formula, case, theory, remark, result
gaseous IrFCl2, name: dichlorofluoroiridium, B2GP-PLYP-D3(BJ)//ωB97X-D3(BJ), not checked against measurements; a ground state's spin is unsure, adiabatic IE 9.67 eV
gaseous AsS2, name: arsenic disulfide, ωB97M-V//ωB97X-D3(BJ), not checked against measurements, IP_ad (cation rearranges during geometry optimization) 7.70 eV; vertical EA 3.00 eV; electron affinity E(optimized neutral) − E(optimized anion) 3.36 eV; vertical detachment energy (VDE) of the anion 3.48 eV
gaseous ZnEtBr, name: bromo(ethyl)zinc, r2SCAN-D4//ωB97X-D3(BJ), not checked against measurements, adiabatic IE 9.19 eV; electron affinity E(optimized neutral) − E(optimized anion) 0.39 eV; vertical detachment energy (VDE) of the anion 1.40 eV
gaseous Mn2(CO)10, name: dimanganese decacarbonyl, ωB97M-V//ωB97X-D3(BJ), not checked against measurements; far from the other functionals; the double hybrid and the other functionals disagree, IP_ad (cation rearranges during geometry optimization) 7.48 eV
gaseous Mo(CO)4(CNMe), name: tetracarbonyl(methyl isocyanide)molybdenum, PBE0-D3(BJ)//ωB97X-D3(BJ), not checked against measurements, adiabatic IE 7.44 eV; vertical EA 1.21 eV; electron affinity E(optimized neutral) − E(optimized anion) 1.51 eV; vertical detachment energy (VDE) of the anion 1.97 eV
gaseous ZnCl2, name: zinc dichloride, B2GP-PLYP-D3(BJ)//ωB97X-D3(BJ), not checked against measurements, adiabatic IE 11.69 eV; vertical EA 0.24 eV; electron affinity E(optimized neutral) − E(optimized anion) 1.09 eV; vertical detachment energy (VDE) of the anion 2.34 eV
gaseous ZrCl, name: zirconium monochloride, ωB97M-V//ωB97X-D3(BJ), not checked against measurements; a ground state's spin is unsure, adiabatic IE 6.52 eV; vertical EA 1.08 eV; electron affinity E(optimized neutral) − E(optimized anion) 1.13 eV
gaseous BHF, name: fluorohydridoboron, PBE0-D3(BJ)//ωB97X-D3(BJ), -, adiabatic IE 8.10 eV
gaseous AsF2Br, name: bromodifluoroarsine, CCSD(T)//ωB97X-D3(BJ), not checked against measurements, adiabatic IE 11.04 eV; electron affinity E(optimized neutral) − E(optimized anion) 1.36 eV; vertical detachment energy (VDE) of the anion 3.59 eV
gaseous CrO3, name: chromium trioxide, ωB97M-V//ωB97X-D3(BJ), "unsure, as CCSD(T) disagrees; the double hybrid and the other functionals disagree", adiabatic IE 11.43 eV
gaseous NiCl2(NMe3), name: dichloro(trimethylamine)nickel, ωB97M-V//ωB97X-D3(BJ), not checked against measurements, adiabatic IP (cation fragments into a weakly bound complex) 8.81 eV; vertical EA 1.74 eV; electron affinity E(optimized neutral) − E(optimized anion) 1.95 eV; vertical detachment energy (VDE) of the anion 2.09 eV
gaseous LaCl, name: lanthanum monochloride, PBE0-D3(BJ)//ωB97X-D3(BJ), not checked against measurements; a ground state's spin is unsure, adiabatic IE 5.66 eV; vertical EA 0.89 eV; electron affinity E(optimized neutral) − E(optimized anion) 0.94 eV